Crystal	Space group	Method	Result
Tl2SrVCl6	R-3	r2SCAN+U+rVV10	Bader volume averaged over Tl sites 32.6 Å³; Bader volume averaged over Sr sites 18.3 Å³; Bader volume averaged over V sites 11.2 Å³; Bader volume averaged over Cl sites 30.8 Å³
La3AuIn3	C2/m, monoclinic	DFT-r2SCAN	Bader volume averaged over La sites 26.4 Å³; Bader volume averaged over Au sites 30.5 Å³; Bader volume averaged over In sites 33.3 Å³
Rb2TiTeO6	R3, rhombohedral	DFT-r2SCAN	Bader volume averaged over Rb sites 23.7 Å³; Bader volume averaged over Ti sites 7.2 Å³; Bader volume averaged over Te sites 9.1 Å³; Bader volume averaged over O sites 15.5 Å³
Ca4LaSe5	I4/mmm, tetragonal	r2SCAN+rVV10	Bader volume averaged over Ca sites 14.0 Å³; Bader volume averaged over La sites 22.7 Å³; Bader volume averaged over Se sites 37.0 Å³
C6H4Cl4GaNSTe	P-1, triclinic	r2SCAN+rVV10	Bader volume averaged over Cl sites 33.6 Å³
Mg4PdAg2	R-3m, rhombohedral	DFT-r2SCAN	Bader volume averaged over Mg sites 7.2 Å³; Bader volume averaged over Pd sites 29.2 Å³; Bader volume averaged over Ag sites 37.9 Å³
Tl3Sc2InTe6	C2/m, monoclinic	r2SCAN+rVV10	Bader volume averaged over Tl sites 31.3 Å³; Bader volume averaged over Sc sites 12.1 Å³; Bader volume averaged over In sites 19.7 Å³; Bader volume averaged over Te sites 40.3 Å³
ScHf3	Imm2, orthorhombic	DFT-r2SCAN	Bader volume averaged over Sc sites 13.1 Å³; Bader volume averaged over Hf sites 25.9 Å³
CaNi2O4	C2/m, monoclinic	r2SCAN+U	Bader volume averaged over Ca sites 12.5 Å³; Bader volume averaged over Ni sites 8.2 Å³; Bader volume averaged over O sites 12.4 Å³
EuAu2(SO4)4	C2/m, monoclinic	DFT-r2SCAN	Bader volume averaged over Eu sites 16.6 Å³; Bader volume averaged over Au sites 20.0 Å³; Bader volume averaged over S sites 3.6 Å³; Bader volume averaged over O sites 14.9 Å³
CoPd2Te2	Ibam, orthorhombic	DFT-r2SCAN	Bader volume averaged over Co sites 11.6 Å³; Bader volume averaged over Pd sites 17.5 Å³; Bader volume averaged over Te sites 22.5 Å³
Rb4AgCd3F12	Im-3m, cubic	DFT-r2SCAN	Bader volume averaged over Rb sites 25.6 Å³; Bader volume averaged over Ag sites 14.5 Å³; Bader volume averaged over Cd sites 13.7 Å³; Bader volume averaged over F sites 15.4 Å³
Sc3IrAu2	P4/mmm	DFT-r2SCAN	Bader volume averaged over Sc sites 10.4 Å³; Bader volume averaged over Ir sites 25.8 Å³; Bader volume averaged over Au sites 26.6 Å³
Sc4SiAsSe2	P2/m, monoclinic	DFT-r2SCAN	Bader volume averaged over Sc sites 11.3 Å³; Bader volume averaged over Si sites 29.9 Å³; Bader volume averaged over As sites 29.8 Å³; Bader volume averaged over Se sites 29.8 Å³
DySI	Pmmn, orthorhombic	r2SCAN+rVV10	Bader volume averaged over Dy sites 16.2 Å³; Bader volume averaged over S sites 32.0 Å³; Bader volume averaged over I sites 52.9 Å³
Ba2Cu2SbP	P-6m2, hexagonal	r2SCAN+rVV10	Bader volume averaged over Ba sites 26.9 Å³; Bader volume averaged over Cu sites 19.0 Å³; Bader volume averaged over Sb sites 34.7 Å³; Bader volume averaged over P sites 29.2 Å³
AgUI6	P-31m, trigonal	r2SCAN+rVV10	Bader volume averaged over Ag sites 19.8 Å³; Bader volume averaged over U sites 20.2 Å³; Bader volume averaged over I sites 46.4 Å³
Zr6SiAs2	P-62m, hexagonal	DFT-r2SCAN	Bader volume averaged over Zr sites 17.3 Å³; Bader volume averaged over Si sites 23.3 Å³; Bader volume averaged over As sites 25.8 Å³
SnS	P4/m	r2SCAN+rVV10	Bader volume averaged over Sn sites 26.9 Å³; Bader volume averaged over S sites 30.3 Å³
VRuGe	P-3m1, trigonal	DFT-r2SCAN	Bader volume averaged over V sites 10.1 Å³; Bader volume averaged over Ru sites 16.8 Å³; Bader volume averaged over Ge sites 14.0 Å³
YbMnF5	C2/c	r2SCAN+U	Bader volume averaged over Yb sites 12.4 Å³; Bader volume averaged over Mn sites 9.8 Å³; Bader volume averaged over F sites 16.2 Å³
Mg4NiGa	C2/c, monoclinic	DFT-r2SCAN	Bader volume averaged over Mg sites 8.2 Å³; Bader volume averaged over Ni sites 34.2 Å³; Bader volume averaged over Ga sites 46.1 Å³
Ba2PdPH	P21/m, monoclinic	r2SCAN+rVV10	Bader volume averaged over Ba sites 29.0 Å³; Bader volume averaged over Pd sites 22.7 Å³; Bader volume averaged over P sites 32.8 Å³; Bader volume averaged over H sites 11.4 Å³
Sc5Co2Zn	I4/mcm, tetragonal	DFT-r2SCAN	Bader volume averaged over Sc sites 13.3 Å³; Bader volume averaged over Co sites 25.9 Å³; Bader volume averaged over Zn sites 31.1 Å³